Calculated properties

Formula	Symmetry	Case	Functional	Remark	Result
rhombohedral Rb2BaO2	R-3m	-	r2SCAN+rVV10	-	shear modulus G 9 GPa; Young modulus 23 GPa
K2Pt5Cu43	P3	-	r2SCAN	-	mean atomic volume 14 Å^3/atom
monoclinic Mo4Cr4Re4Si23	C2	(401) surface, nonmagnetic calculation	r2SCAN	-	surface energy 2.1 J/m²
Mg2TeSe	P63/mmc	-	r2SCAN+rVV10	-	mean atomic volume 23 Å^3/atom
cubic La3Ga3Ir2O12	Ia-3d	-	r2SCAN	-	shear modulus G 49 GPa; Young modulus 135 GPa
tetragonal Mn2FeRh4Sb	I4/mmm	-	r2SCAN	-	formation energy per atom -0.4 eV/atom
monoclinic Sc2OSe2	C2/m	-	HSE06	-	calculated band gap 2.0 eV
CaY3ZnInSe8	R3m	-	r2SCAN+rVV10	-	formation energy per atom -1.7 eV/atom
rhombohedral MgTiN2	R-3m	-	PBEsol	-	bulk elastic modulus 213 GPa
hexagonal Nd3BeAlS7	P63	(10-11) surface	r2SCAN	may be polar	surface energy 0.6 J/m²
monoclinic PbTa7O19	C2	-	r2SCAN	-	bulk elastic modulus 191 GPa
tetragonal CsSc3Os2Sn	I4/mmm	-	r2SCAN	-	bulk elastic modulus 35 GPa
Sc2GeO5	C2/c	(023) surface	r2SCAN	-	surface energy 1.2 J/m²
hexagonal CsAgPt3Se4	P6/mmm	neutral silver vacancy (V_Ag)	r2SCAN+rVV10	-	change in total supercell magnetisation on introducing a vacancy 0.00 μB
tetragonal Co2AlP	P4/mmm	-	r2SCAN	-	D_calc 5.45 g/cm^3; energy relative to the most stable decomposition products 226 meV atom⁻¹; cohesion energy 4.41 eV/atom; DOS at EF 0.39 per eV per atom
triclinic ordered As4Se0.5S2.5	P1	-	an optimally tuned hybrid (PBE-based)	-	short-range HFX fraction αSR (tuned) 30.3 %; spread Ω of the Wannier function used in the optimal tuning 4.34 Å²
K6Ir2O9	P21/c	neutral O vacancy	r2SCAN	-	change in total supercell magnetisation on introducing a vacancy 0.00 μB
hexagonal CaNi4B	P6/mmm	(10-11) surface, nonmagnetic calculation	PBEsol	-	work function Φ 3.7 eV
monoclinic Ti6O11	C2/m	-	r2SCAN	-	bulk elastic modulus 152 GPa
trigonal Mg3Be8Al6Si2N16	P-3m1	-	r2SCAN	-	bulk elastic modulus 192 GPa
rhombohedral Mg3MoO6	R3	-	HSE06	-	calculated direct gap Eg^dir 4.16 eV; bandgap calculated with spin–orbit coupling (SOC) 3.97 eV; D_calc 4.21 g/cm^3; energy relative to the most stable decomposition products 64 meV atom⁻¹
orthorhombic CaAg2SiSe4	I222	-	r2SCAN+rVV10	-	D_calc 5.23 g/cm^3; energy relative to the most stable decomposition products 42 meV atom⁻¹; cohesion energy 3.81 eV/atom
triclinic TiV9O25	P1	-	r2SCAN+U	-	bulk elastic modulus 30 GPa
alpha-FeP4	P21/c	interstitial He	r2SCAN	in a cell of 30 atoms	binding energy (BE) of one additional He atom -2.17 eV; change in cell volume induced by one extra helium atom 6.3 Å³